DFT results

We ran r2SCAN+rVV10 on the (111) surface of indium vanadate-V and found that its surface energy is 1.07 J/m2.
When CHP (R3m, no. 160) is calculated with HSE, the theoretical band gap is 3.86 eV.